In₃N₂P (Cc), Ge replacing P, 1 of 6 replaced by r2SCAN+D3(BJ)-ATM (remark: doubtful: it includes the strain energy of another functional's geometry) -> substitution energy 1.88 eV
Cs₂CdGeTe₄ (100) (I4̄2m), film thickness 18.0 Å by HSE06 hybrid DFT -> calculated E_g 1.80 eV